Simulation summary

Crystal, Space group, System, Method, Remark, Result, measured
rhombohedral ZrAl2N2, R-3m, -, HSE06+D3(BJ), -, density of states within about 0.2 eV of the Fermi energy 0.191 states/eV per atom, -
trigonal Hg4Mg2Se5Te, P3m1, -, DFT-PBEsol, -, lowest zone-center optical phonon frequency (negative if imaginary) 14.91 cm^-1, -
tetragonal Sn2ZnCa3, P4/mmm, -, DFT-r2SCAN, -, formation energy from the elements -0.54 eV/atom, -
Hf2ZrRh6Ga3, Immm, -, r2SCAN+SOC, -, formation energy from the elements -0.97 eV/atom, -
trigonal TiAu2F6, P-31m, -, TASK, doubtful, mh* (harmonic average over directions) 2.970 mₑ, -
Al4PSb3, P-4m2, -, DFT-r2SCAN, without LO-TO splitting, highest optical phonon frequency at Γ 385 cm^-1, -
Al2CuO4 spinel, -, -, DFT-r2SCAN, doubtful: the cell's symmetry or starting geometry may have kept it from a lower structure, density of states within about 0.4 eV of the Fermi energy 0.426 states/eV per atom, -
monoclinic Al2TaTi, P2/m, -, SG4, -, density of states within about 0.2 eV of the Fermi energy 0.899 states/eV per atom; avg. Fermi velocity vF 2.805 10⁵ m/s, -
tetragonal CuHfSc2, P4/mmm, uniaxial strain ∥ [001]: +0.5%, DFT (LDA), -, V/N 18.6 Å3/atom, -
tetragonal Ga2V2Y, I4/mmm, 15 GPa, DFT (LDA), -, V/N 15.0 Å3/atom, -
Si2C3, I-4m2, -, DFT-PBEsol, -, computed band-gap energy 1.01 eV, -
CsKPdH2, R3m, on the lattice of CsRbPdH2, DFT-PBEsol, -, computed band-gap energy 1.97 eV, -
BaCaF4, I41/amd, on the lattice of SrCaF4, DFT-r2SCAN, without LO-TO splitting, highest optical phonon frequency at Γ 426 cm^-1, -
trigonal W3S2Se4, P3m1, keeping the Pt3S2Se4 lattice, revTPSS, -, density of states within about 0.2 eV of the Fermi energy 0.554 states/eV per atom, -
monoclinic AlBr2, C2/m, -, rVV10, doubtful: it relaxed to a cell whose proportions differ from the given one's by over 8%, V/N 32.1 Å3/atom, -
cubic MgS2, Pa-3, "(001) plane strained biaxially by +2%, remaining dimensions unchanged", r2SCAN0, -, computed band-gap energy 4.56 eV, -
BaO, P63mc, -, DFT-PBEsol, -, lowest zone-center optical phonon frequency (negative if imaginary) 40.51 cm^-1; direction-averaged optical dielectric constant 3.981; direction-averaged n(0) 1.995; signed birefringence (nε − nω) 0.050, "BaO (Fm-3m): electronic permittivity = 3.9 (from n squared), refractive index = 1.98 (at 589 nm, made by fusion)"
YLuO2H2, P-4m2, on the lattice of LaYO2H2, DFT-HSE06, -, computed Eg^dir 5.086 eV, -
cubic AlGa3N4, P-43m, "under uniaxial strain of +1.6% in the [001] direction, other dimensions fixed", MACE-MPA-0 (machine-learned potential), -, energy difference ΔE with respect to the unstrained lattice 2.103 meV per atom; axial stress under uniaxial loading (tensile positive) 3.709 GPa, -
orthorhombic Fe5Hf, Cmmm, -, DFT (LDA), -, density of states within about 0.2 eV of the Fermi energy 0.676 states/eV per atom; spin polarisation near the Fermi level -10.95 %; largest atomic spin magnetic moment 2.227 Bohr magnetons, -
tetragonal RuK2O2Cl4, I4/mmm, -, DFT-r2SCAN, without LO-TO splitting, highest optical phonon frequency at Γ 911 cm^-1, -
hexagonal AuBaSi, P63/mmc, -, AM05, -, density of states within about 0.2 eV of the Fermi energy 0.706 states/eV per atom, -
monoclinic Al3Cu, P21/m, -, DFT (LDA), -, V/N 14.4 Å3/atom, -
tetragonal MgCaAsBr, P4/nmm, -, DFT (LDA), doubtful: it includes the strain energy of another functional's geometry, formation energy from the elements -1.29 eV/atom, -